Relaxed structures from a DFT study of these cases:
- the reaction Ca* + PMe3(g) → Ca(PMe3)* at a top Ca atom (originally bonded to 7 F) on CaF2(111)
- the reaction Ca(PMe3)* + 2 F* → Ca vacancy + CaF2(PMe3)(g) at a top Ca atom (originally bonded to 7 F) on CaF2(111)
- the reaction Ca* + 2 F* → Ca vacancy + CaF2(g) at a top Ca atom (originally bonded to 7 F) on CaF2(111)
- the reaction Ca* + 2 F* + PMe3(g) → Ca vacancy + CaF2(PMe3)(g) at a top Ca atom (originally bonded to 7 F) on CaF2(111)
- the etch reaction CaF2(s) + PMe3(g) → CaF2(PMe3)(g) of bulk CaF2 (Fm-3m)
- a top Ca atom (originally bonded to 7 F) carrying 1 PMe3 on CaF2(111)

They can include metastable forms and reference structures, such as a clean host or a free molecule. Learned potentials proposed many of the starting structures, and made any amorphous part.

A slab (C3Ca36F72H9P), relaxed in r2SCAN+rVV10 with the first 24 atoms held:
121
Lattice="13.2681 0 0 6.634 11.4905 0 0 0 27.5" pbc="T T F"
F -0.001 0 6.001
F 6.634 0 6
F 3.317 1.915 6
F 9.951 1.915 6.001
F 6.633 3.83 6
F 13.267 3.83 6.002
F 3.317 5.744 6
F 9.951 5.745 6
F 6.634 7.66 6.001
F 13.268 7.66 6.001
F 9.951 9.575 6.001
F 16.585 9.576 6.001
Ca 2.211 -0.001 6.802
Ca 8.845 0 6.802
Ca 5.528 1.914 6.802
Ca 12.162 1.915 6.802
Ca 2.211 3.83 6.802
Ca 8.845 3.83 6.802
Ca 5.528 5.745 6.802
Ca 12.162 5.745 6.802
Ca 8.845 7.66 6.802
Ca 15.479 7.66 6.802
Ca 5.528 9.575 6.802
Ca 12.162 9.575 6.802
F 11.056 -0.001 7.592
F 1.106 1.916 7.589
F 7.74 1.916 7.592
F 4.423 3.83 7.592
F 11.056 3.829 7.592
F 7.739 5.744 7.589
F 14.373 5.745 7.591
F 4.422 7.66 7.592
F 11.055 7.662 7.594
F 7.742 9.575 7.595
F 14.375 9.575 7.589
F 11.055 11.488 7.595
F 2.209 0.002 9.136
F 8.845 0 9.135
F 5.525 1.909 9.134
F 12.163 1.914 9.135
F 2.211 3.829 9.135
F 8.845 3.831 9.135
F 5.528 5.745 9.135
F 12.159 5.75 9.134
F 8.843 7.657 9.136
F 15.479 7.66 9.135
F 5.534 9.575 9.134
F 12.165 9.575 9.136
Ca 7.738 1.913 9.921
Ca 14.372 1.916 9.92
Ca 4.423 3.827 9.921
Ca 11.056 3.832 9.921
Ca 7.738 5.742 9.92
Ca 14.372 5.746 9.921
Ca 4.425 7.661 9.921
Ca 11.051 7.668 9.935
Ca 7.748 9.575 9.934
Ca 14.377 9.575 9.92
Ca 11.051 11.481 9.935
Ca 17.693 11.489 9.921
F 6.631 -0.001 10.716
F 3.318 1.911 10.715
F 9.951 1.915 10.712
F 6.629 3.82 10.706
F 13.262 3.839 10.707
F 3.317 5.745 10.712
F 9.952 5.748 10.715
F 6.635 7.662 10.714
F 13.265 7.66 10.714
F 9.95 9.575 10.719
F 16.596 9.575 10.706
F 6.636 11.488 10.715
F 14.361 1.938 12.24
F 7.727 5.722 12.239
F 14.4 9.574 12.238
F 11.055 0.001 12.256
F 7.742 1.916 12.256
F 4.423 3.832 12.256
F 11.056 3.828 12.257
F 14.376 5.744 12.256
F 11.052 7.668 12.282
F 17.687 7.659 12.255
F 7.748 9.575 12.281
F 11.053 11.482 12.281
Ca 13.266 0.007 13.039
Ca 3.312 1.921 13.038
Ca 9.951 1.915 13.043
Ca 6.632 3.826 13.041
Ca 13.266 3.834 13.042
Ca 3.316 5.745 13.041
Ca 9.946 5.739 13.039
Ca 6.63 7.651 13.037
Ca 13.278 7.661 13.037
Ca 16.589 9.575 13.042
Ca 13.277 11.489 13.037
Ca 9.95 9.575 13.122
F 8.849 0.001 13.853
F 2.167 0.079 13.85
F 5.528 1.915 13.856
F 12.159 1.918 13.854
F 8.844 3.826 13.854
F 15.478 3.835 13.853
F 5.525 5.742 13.852
F 12.163 5.746 13.857
F 8.797 7.579 13.851
F 15.483 7.659 13.853
F 5.529 9.574 13.856
F 12.258 9.574 13.85
P 9.973 9.55 16.111
H 11.677 7.883 16.548
H 10.059 7.179 16.578
H 7.703 8.892 16.639
H 11.986 10.787 16.619
H 3.933 0.346 16.652
H 7.894 10.646 16.68
C 10.653 8.039 16.892
C 10.948 10.857 16.946
C 8.359 9.701 16.964
H 10.649 8.098 17.983
H 10.909 10.772 18.035
H 8.459 9.663 18.051

A slab (C3Ca36F72H9P), relaxed in r2SCAN+rVV10 with the first 24 atoms held:
121
Lattice="13.2681 0 0 6.634 11.4905 0 0 0 27.5" pbc="T T F"
F -0.001 0 6.001
F 6.634 0 6
F 3.317 1.915 6
F 9.951 1.915 6.001
F 6.633 3.83 6
F 13.267 3.83 6.002
F 3.317 5.744 6
F 9.951 5.745 6
F 6.634 7.66 6.001
F 13.268 7.66 6.001
F 9.951 9.575 6.001
F 16.585 9.576 6.001
Ca 2.211 -0.001 6.802
Ca 8.845 0 6.802
Ca 5.528 1.914 6.802
Ca 12.162 1.915 6.802
Ca 2.211 3.83 6.802
Ca 8.845 3.83 6.802
Ca 5.528 5.745 6.802
Ca 12.162 5.745 6.802
Ca 8.845 7.66 6.802
Ca 15.479 7.66 6.802
Ca 5.528 9.575 6.802
Ca 12.162 9.575 6.802
F 11.056 0 7.591
F 1.104 1.915 7.589
F 7.74 1.915 7.591
F 4.422 3.83 7.591
F 11.056 3.83 7.592
F 7.739 5.743 7.589
F 14.375 5.744 7.591
F 4.421 7.66 7.591
F 11.055 7.661 7.595
F 7.742 9.575 7.595
F 14.375 9.575 7.59
F 11.055 11.488 7.595
F 2.209 0.002 9.138
F 8.845 0 9.135
F 5.525 1.909 9.134
F 12.162 1.915 9.135
F 2.211 3.829 9.134
F 8.845 3.829 9.135
F 5.528 5.745 9.134
F 12.159 5.749 9.135
F 8.844 7.656 9.137
F 15.478 7.66 9.134
F 5.534 9.575 9.134
F 12.166 9.575 9.137
Ca 11.059 -0.001 9.921
Ca 7.738 1.912 9.922
Ca 14.371 1.917 9.92
Ca 4.422 3.827 9.92
Ca 11.056 3.832 9.922
Ca 7.738 5.741 9.92
Ca 14.372 5.746 9.921
Ca 4.425 7.66 9.919
Ca 11.052 7.667 9.936
Ca 7.749 9.575 9.935
Ca 14.377 9.575 9.92
Ca 11.052 11.482 9.936
F 3.318 1.912 10.714
F 9.952 1.916 10.713
F 6.627 3.819 10.706
F 13.262 3.839 10.707
F 3.317 5.745 10.711
F 9.952 5.747 10.716
F 6.636 7.661 10.713
F 13.265 7.66 10.715
F 9.951 9.574 10.72
F 16.597 9.575 10.704
F 6.635 11.488 10.716
F 13.266 11.489 10.716
F 14.36 1.939 12.24
F 7.725 5.718 12.238
F 14.403 9.575 12.238
F 11.055 0 12.256
F 7.741 1.915 12.257
F 4.422 3.831 12.255
F 11.055 3.829 12.259
F 14.375 5.743 12.255
F 4.421 7.657 12.253
F 11.052 7.667 12.284
F 7.747 9.576 12.282
F 11.053 11.482 12.284
Ca 13.265 0.008 13.041
Ca 3.311 1.921 13.037
Ca 9.951 1.914 13.045
Ca 6.631 3.824 13.041
Ca 13.265 3.835 13.043
Ca 3.317 5.744 13.042
Ca 9.944 5.739 13.041
Ca 6.63 7.65 13.035
Ca 13.277 7.661 13.038
Ca 16.591 9.574 13.039
Ca 13.278 11.487 13.041
Ca 9.948 9.576 13.124
F 2.168 0.081 13.848
F 8.792 7.579 13.846
F 15.488 7.659 13.846
F 12.257 9.571 13.849
F 8.85 -0.001 13.853
F 5.527 1.914 13.859
F 12.159 1.918 13.853
F 8.842 3.825 13.855
F 15.478 3.836 13.852
F 5.524 5.741 13.851
F 12.162 5.748 13.863
F 5.529 9.573 13.856
P 9.95 9.567 16.113
H 4.32 0.228 16.595
H 9.589 7.239 16.64
H 11.311 7.618 16.601
H 7.591 9.356 16.632
H 12.153 10.424 16.604
H 8.112 11.043 16.65
C 10.336 7.976 16.936
C 11.145 10.695 16.921
C 8.388 10.031 16.951
H 10.344 8.064 18.025
H 8.475 9.989 18.039
H 11.086 10.652 18.012

A slab (C3Ca36F72H9P), relaxed in r2SCAN+rVV10 with the first 24 atoms held:
121
Lattice="13.2681 0 0 6.634 11.4905 0 0 0 27.5" pbc="T T F"
F -0.001 0 6.001
F 6.634 0 6
F 3.317 1.915 6
F 9.951 1.915 6.001
F 6.633 3.83 6
F 13.267 3.83 6.002
F 3.317 5.744 6
F 9.951 5.745 6
F 6.634 7.66 6.001
F 13.268 7.66 6.001
F 9.951 9.575 6.001
F 16.585 9.576 6.001
Ca 2.211 -0.001 6.802
Ca 8.845 0 6.802
Ca 5.528 1.914 6.802
Ca 12.162 1.915 6.802
Ca 2.211 3.83 6.802
Ca 8.845 3.83 6.802
Ca 5.528 5.745 6.802
Ca 12.162 5.745 6.802
Ca 8.845 7.66 6.802
Ca 15.479 7.66 6.802
Ca 5.528 9.575 6.802
Ca 12.162 9.575 6.802
F 4.422 -0.001 7.594
F 11.054 0 7.591
F 1.107 1.914 7.593
F 7.739 1.914 7.593
F 4.422 3.829 7.593
F 11.056 3.83 7.591
F 7.741 5.747 7.591
F 14.375 5.743 7.591
F 4.422 7.66 7.591
F 11.056 7.661 7.593
F 7.74 9.575 7.592
F 14.373 9.576 7.592
F 2.211 -0.001 9.138
F 8.84 0 9.137
F 5.528 1.914 9.137
F 12.163 1.914 9.134
F 2.213 3.826 9.137
F 8.843 3.83 9.134
F 5.529 5.743 9.133
F 12.163 5.746 9.134
F 8.847 7.664 9.136
F 15.477 7.66 9.134
F 5.529 9.576 9.134
F 12.162 9.575 9.138
Ca 4.422 0 9.928
Ca 11.051 0 9.918
Ca 1.109 1.914 9.928
Ca 7.737 1.912 9.927
Ca 4.421 3.826 9.927
Ca 11.056 3.83 9.922
Ca 7.742 5.75 9.918
Ca 14.376 5.74 9.918
Ca 4.422 7.66 9.922
Ca 11.055 7.663 9.927
Ca 7.743 9.576 9.926
Ca 14.371 9.578 9.927
F 6.627 0 10.727
F 13.259 0 10.711
F 3.32 1.909 10.728
F 9.953 1.917 10.709
F 6.638 3.837 10.71
F 13.265 3.829 10.71
F 3.318 5.747 10.71
F 9.952 5.743 10.709
F 6.63 7.66 10.709
F 13.272 7.653 10.71
F 9.954 9.581 10.727
F 16.586 9.572 10.709
F 4.422 -0.001 12.265
F 11.03 -0.001 12.254
F 7.748 1.911 12.254
F 14.374 1.923 12.256
F 4.415 3.834 12.255
F 11.057 3.83 12.259
F 14.386 5.722 12.254
F 7.753 5.767 12.254
F 4.422 7.66 12.258
F 11.05 7.655 12.255
F 7.738 9.565 12.253
F 14.381 9.579 12.255
Ca 13.238 0 13.026
Ca 9.94 1.917 13.043
Ca 13.272 3.819 13.043
Ca 6.648 3.854 13.026
Ca 3.324 5.736 13.042
Ca 9.958 5.753 13.043
Ca 13.282 7.635 13.026
Ca 6.637 7.67 13.042
Ca 16.573 9.573 13.043
Ca 6.611 0 13.077
Ca 3.329 1.893 13.078
Ca 9.96 9.595 13.077
F 12.151 1.912 13.847
F 5.581 2.004 13.833
F 8.849 3.84 13.848
F 12.17 5.738 13.849
F 5.534 5.753 13.847
F 15.482 7.649 13.847
F 12.214 9.487 13.834
F 18.786 9.578 13.848
F 8.741 11.487 13.834
F 8.828 0 13.874
F 2.22 3.816 13.875
F 8.854 7.674 13.874
P 11.063 11.476 15.824
H 10.76 9.113 16.295
H 9.216 9.98 16.331
H 13.274 10.594 16.312
H 6.622 0.873 16.371
H 2.557 1.408 16.427
H 4.08 2.309 16.439
C 10.266 10.028 16.628
C 12.704 11.463 16.649
C 3.608 1.364 16.718
H 10.32 10.078 17.719
H 12.621 11.426 17.738
H 3.669 1.249 17.804

A molecule (C3CaF2H9P), relaxed in r2SCAN+rVV10:
16
C3CaF2H9P
Ca -2.608 1.039 -1.069
F -2.087 1.924 0.679
F -3.825 1.357 -2.626
P -0.033 -0.214 -0.255
C 1.044 1.239 0.004
C -0.334 -0.739 1.469
C 1.145 -1.479 -0.856
H 1.901 0.985 0.633
H 0.446 2.011 0.488
H 1.408 1.618 -0.952
H 0.607 -0.869 2.009
H -0.885 -1.68 1.49
H -0.932 0.035 1.95
H 0.645 -2.445 -0.937
H 1.511 -1.205 -1.846
H 1.996 -1.577 -0.179

A molecule (C3CaF2H9P), relaxed in r2SCAN+rVV10:
16
C3CaF2H9P
Ca -0.879 -1.939 2.123
F -0.174 -2.985 3.675
F -1.768 -2.313 0.34
P 0.11 0.162 0.274
C 1.231 1.609 0.306
C 0.798 -0.841 -1.09
C -1.393 0.84 -0.511
H 2.221 1.302 0.644
H 1.319 2.06 -0.685
H 0.853 2.357 1.002
H 0.113 -1.67 -1.27
H 1.774 -1.241 -0.812
H 0.905 -0.246 -2
H -1.156 1.33 -1.458
H -2.077 0.009 -0.687
H -1.875 1.563 0.149
